bixbyite In2O3 in Ia-3, cubic, V_In-F_O pair, charge -2, on the In site with 6 O at 2.18 Å, atom: O with 3 In at 2.04 to 2.13 Å, 2.4 Å from the defect by HSE06 ΔSCF on r2SCAN geometries (remark: such values missed their lab check) → core-level O 1s binding-energy shift (relative to the perfect crystal) -1.58 eV
SiH3(NMe2) adsorbed on bare amorphous InGaZnO4, coverage 0.86 per nm², intact by ωB97M-V//r2SCAN+rVV10 (remark: not checked against measurements; one small patch, and a learned potential made the glass; at best metastable, as a reacted form is lower in r2SCAN+rVV10) → adsorption energy (negative if bound) -2.21 eV
RuAl in Pm-3m, H migration by the interstitial mechanism, no tunneling by r2SCAN+rVV10 + harmonic transition-state theory on rescaled r2SCAN geometries and vibrations (remark: not checked against measurements) → log10 of the diffusivity in m²/s (100 °C) -8.7, log10 of the diffusivity in m²/s (400 °C) -7.8, log10 of the diffusivity in m²/s (800 °C) -7.3, activation energy of diffusion (Arrhenius slope at 400 °C) 0.15 eV, log10 of the diffusion prefactor D0 in m²/s (400 °C) -6.6
β-Si3N4(0001) with 6.0 OH and 6.0 NH per nm², carrying the product of Mo(CO)6 → Mo(CO)5* + CO, reaction Mo(CO)5* + H2 → Mo(CO)5(H2) (which leaves the surface), 1.50 nm² cell, gas at 10 Pa by transition-state theory on r2SCAN+rVV10 (remark: not checked against measurements; the saddle may be that of another motion; the slab has a lower form) → log10 of the net rate per site in s⁻¹, ignoring competing reactions (150 °C) -2.8, log10 of the net rate per site in s⁻¹, ignoring competing reactions (250 °C) -1.4, log10 of the net rate per site in s⁻¹, ignoring competing reactions (350 °C) -0.4, log10 of the net rate per site in s⁻¹, ignoring competing reactions (450 °C) 0.3
gas-phase formation of TaHF4 and SiHCl2F from TaF5 and SiH2Cl2 via ligand exchange by CCSD(T)//ωB97X-D3(BJ) (remark: not checked against measurements) → reaction enthalpy at 298 K 26.5 kJ/mol
wet-chemical oxidation of the silicon–germanium bond in SiH(SiH3)2–GeH3 (SiGe cluster model) by aqueous peracetic acid, 3 further explicit waters, etchant at 1 mol/L, one-step oxidation by PBE0-D3(BJ)/SMD//B3LYP-D4 (remark: this method missed its lab check) → Gibbs energy of the reactant complex relative to the separated reactants (25 °C) 20.7 kJ/mol, Gibbs energy of the transition state relative to the separated reactants (Si-O forms, Ge-O forms, Si-Ge breaks, O-O breaks and 2 H transfers, 25 °C) 114.1 kJ/mol, Gibbs energy of the product complex relative to the separated reactants (25 °C) -370.3 kJ/mol
fluorinated α-Al2O3(0001), with 5.1 terminal F and 5.1 bridging F per nm², etch step *AlF2 + HF(g) → *AlF2-F + H (on 1 O) (HF splitting its H-F bond), 1.37 nm² cell by r2SCAN+rVV10 (remark: charges from the smooth valence density) → Bader charge of the reacting O atom at the transition state -1.64 e, Bader charge of the reacting Al atom at the transition state 2.52 e, Bader charge of the reacting F atom at the transition state -0.82 e, Bader charge of the reacting H atom at the transition state 0.80 e
fluorine-containing 52.2° asymmetric Σ75 boundary with GB planes (3 -4 0) and (2 -11 10) in bcc molybdenum, lowest arrangement found, 1.34 solute atoms per nm² by LAK + Landauer transport (remark: the same calculation in r2SCAN missed its lab check on pure metals' clean boundaries) → specific resistance added to the clean boundary's 0.090 fΩ m², specific resistance 1.09 fΩ m², mean electron reflection probability (incident from the (3 -4 0) grain) 55.7 %, mean electron reflection probability (incident from the (2 -11 10) grain) 55.0 %, Landauer conductance per area 0.5078 ×10¹⁵ S/m²
baddeleyite-type HfO2, point defect Ti_i, net spin 1 μB at charge -1 and 0 μB at charge -2 by r2SCAN meta-GGA (remark: one charge would lose its carrier to a band; such barriers missed their lab check, and real ones can be far lower) → classical capture barrier from the configuration-coordinate curves (electron capture at charge -1) 0.18 eV, Marcus capture barrier (electron capture at charge -1) 0.17 eV
gaseous CF3OCHF by ωB97M-V//ωB97X-D3(BJ) (remark: not checked against measurements) → adiabatic electron affinity (the anion is rearranged) 3.30 eV
H_ad on Co(0001) by rev-vdW-DF2 (remark: this method missed its lab check) → formation energy (against H2(g)) -0.55 eV
an isolated pair of neutral B and Bi atoms, lowest electronic state found, relative to the separate atoms by scalar-relativistic r2SCAN (remark: not checked against measurements) → interaction energy (0.5 Å apart) 709.5 eV, interaction energy (0.6 Å apart) 406.8 eV, interaction energy (0.7 Å apart) 240.4 eV
cyclo[C(CHCH2)CHCHCHCH] adsorbed on Ni(111) by optB88-vdW//rev-vdW-DF2 (remark: the same calculation in rev-vdW-DF2 missed its lab check) → formation energy (against CH4(g) and H2(g)) 5.94 eV
gaseous Ru(CO)4(CNMe), name: tetracarbonyl(methyl isocyanide)ruthenium by binary-encounter-Bethe (BEB) theory on Hartree-Fock orbitals with an ωB97M-V threshold (remark: not checked against measurements; Hartree-Fock's electronic state may differ from DFT's) → electron-impact ionization rate coefficient (Maxwellian electrons, kT = 2 eV) 9.3e-16 m³/s, electron-impact ionization rate coefficient (Maxwellian electrons, kT = 3 eV) 5.1e-15 m³/s, electron-impact ionization rate coefficient (Maxwellian electrons, kT = 5 eV) 2.7e-14 m³/s, electron-impact ionization rate coefficient (Maxwellian electrons, kT = 10 eV) 1.3e-13 m³/s
sphalerite-type AlN with Si occupying 18.8% of the cation sublattice and compensating vacancies occupying 6.25% of it, stress-free, one quasi-random Al36Si9N48 cell by DFT-LDA (remark: not checked against measurements) → lattice constant a 4.307 Å
the aqueous cleavage of the Si-Si bond of Si(SiH3)2(OH)-SiH3 (a cluster model of silicon) by HF2⁻, 3 further explicit waters, etchant at 1 mol/L, associative path by ωB97M-V/SMD//B3LYP-D4 (remark: this method missed its lab check) → electronic energy of the reactant complex relative to the separated reactants -36.5 kJ/mol, electronic energy of the first transition state relative to the separated reactants (Si-F forms) -8.2 kJ/mol, electronic energy of the first intermediate relative to the separated reactants (adduct) -22.6 kJ/mol, electronic energy of the second intermediate relative to the separated reactants (with the bond broken and a new group on the center) 6.9 kJ/mol, electronic energy of the third transition state relative to the separated reactants (2 H transfers) 15.7 kJ/mol, electronic energy of the product complex relative to the separated reactants -152.4 kJ/mol
substitutional Cl at the S site in a freestanding 2H-WS2 monolayer under a tensile biaxial strain of 4% by HSE06 hybrid DFT (remark: such sites, shapes and spins missed their lab check) → net spin moment (charge +1) 0.0 μB, distance from the Cl atom to its nearest neighbour, W (charge +1) 2.50 Å, Bader charge of the Cl atom (charge +1) -0.55 e
SiH3N(C(CH3)(NCH3))(CH3)/Si-terminated CoSi2(111) by rev-vdW-DF2 → zero-point energy change on adsorption 0.05 eV, net Bader charge on the adsorbate -0.11 e, work function change on adsorption (one adsorbate per 1.12 nm²) -1.53 eV, highest harmonic wavenumber of the adsorbate 3064 cm-1
Ca + Ba system (two neutral atoms in free space), lowest electronic state found, head-on collision, by centre-of-mass energy by scalar-relativistic r2SCAN (remark: not checked against measurements) → distance of closest approach (at 1 eV) 2.505 Å, distance of closest approach (at 3 eV) 2.209 Å, distance of closest approach (at 10 eV) 1.861 Å, distance of closest approach (at 30 eV) 1.526 Å, distance of closest approach (at 100 eV) 1.167 Å, distance of closest approach (at 300 eV) 0.876 Å
the aqueous conversion of [CeF(OH)(H2O)5]⁺ (distorted capped trigonal prismatic, doublet) to [CeF(OH)(H2O)4]⁺ (octahedral, doublet), balanced by liquid water by PBE0-D3(BJ)/SMD//B3LYP-D4 with no outer waters (remark: not checked against measurements) → standard Gibbs energy change at 25 °C -11.4 kJ/mol
wurtzite ZnO with Mg on 25% of the cation sites, with the dopants filling adjacent basal planes in turn, stress-free, Zn36Mg12O48 cell, single domain by r2SCAN+rVV10 → clamped-ion piezoelectric constant e33 -0.52 C/m², internal-strain part of the piezoelectric constant e33 1.94 C/m², clamped-ion elastic constant C33 298 GPa
the gas-phase addition MoOCl3 + CH3OH → Mo(CH3O)(OH)Cl3 by PBE0-D3(BJ)//ωB97X-D3(BJ) (remark: not checked against measurements) → activation enthalpy at 298 K (from separated reactants, doublet path) 55.6 kJ/mol
wurtzite GaN co-doped with Zn (8.33% of cation sites) and Ta (4.17% of cation sites), stress-free, one quasi-random Ga42Zn4Ta2N48 cell, uniform polarization reversal through the layered hexagonal structure by DFT (PBEsol) (remark: not checked against measurements) → switching barrier 394.3 meV per formula unit, energy of the reversed state relative to the start, with the dopants left in place 2.0 meV per formula unit, spontaneous polarization (half the charge switched along c) 131.9 μC/cm²
initially bare NiAl(110), after adsorbing 17.3 F per nm², 0.92 nm² cell by r2SCAN+rVV10 (remark: a rebuilt layer, which a real surface needn't reach; from a provisional projection) → mean F-Al ICOHP (added F bonded to 2 Al) -4.79 eV, mean F-Al bond order ICOBI (added F bonded to 2 Al) 0.36